First-principles data

interstitial hydrogen in amorphous indium gallium tin oxide (In:Ga:Sn = 4:1:1), mean over samples / HISS (remark: a learned potential made the glass; the activation energy is too high, to judge by measurements on In-Ga-Zn oxides) / long-range diffusion barrier relative to the most stable site, q = +1: 1.52 eV